At the r2SCAN meta-GGA level, cadmium iron sulfide (CdFe2S4) (I-4) shows a V/N of 22.6 A^3/atom. At the r2SCAN meta-GGA level, the Zr-Re compound ZrRe (R-3m) (without spin polarization) shows a V/N of 18.6 A^3/atom.